Compound  Symmetry  Method  Magnetization M [μB/atom]
In8Lu9CsSe18  C2/m, no. 12  DFT (r2SCAN)  0.00